## Yb2CdS4 (ytterbium cadmium sulfide) (I4_1/amd), Bi_Cd center, 1/4 substitution
LDA results
remark: doubtful: it includes the strain energy of another functional's geometry
substitutional energy: 1.98 eV

## Mg-In-Ga compound Mg3In2Ga, (010)-oriented slab, thickness ≈ 14 Å, indexed as {110} in the underlying tetragonal cell, Ge substituted for the outermost Ga
PBEsol results
remark: doubtful
workfunction: 3.80 eV

## MgTe (magnesium telluride) (R-3m), He_i^0 center, Mg-rich limit, 28-atom supercell
vdW-DF3-opt2 results
remark: doubtful: it includes the strain energy of another functional's geometry
E_f: 0.30 eV

## GaAl6P2As5 (Imm2), Al_i^0 center, 28-atom supercell, elemental reference states
HSE06 results
remark: doubtful: it includes the strain energy of another functional's geometry
E_f: 3.42 eV

## Mg-Fe-Ir compound MgFeIr2 (Fm-3m), (110) surface plane, 4.3 Å slab
HSE06 results
remark: doubtful
workfunction: 4.14 eV

## FrAg3S2 (francium silver sulfide) (P-3m1), Va_S^0 center, 36-atom supercell, elemental reference states
r2SCAN results
E_f: 2.35 eV

## RuPS (P2_1/c), (001) surface plane, 5.4 Å slab
HISS results
CBM depth below vacuum: 4.93 eV

## La-Pd-Rh compound La4Pd3Rh (Cm)
LAK results
remark: doubtful: it includes the strain energy of another functional's geometry
mixing enthalpy with respect to Cmcm LaRh and Cmcm LaPd: -11.85 meV per atom